* monoclinic In8N2As4BiSb in Cm, no. 8: PET-OMAD-S (machine-learned potential) formation energy from the elements 0.10 eV per atom
* trigonal Ag3O in P-31m, no. 162: DFT (r2SCAN) formation energy from the elements -0.13 eV per atom